DFT results

## NaSbSSe (No. 160), constrained to the NaIrSSe lattice
DD-r2SCANH results
calculated band gap: 1.15 eV

## MgLaRh4 (F-43m)
r²SCAN results
energy of formation: -0.47 eV per atom

## PdRh2 (P-3m1)
DFT-LDA results
density of states within about 0.2 eV of the Fermi level: 1.580 states/eV per atom
mean Fermi velocity: 3.696 10⁵ m/s

## CsRb3Br8 (No. 8)
GGA-PBEsol results
transverse speed of sound in a polycrystal: 0.973 km/s
elastic Debye temperature: 94.53 K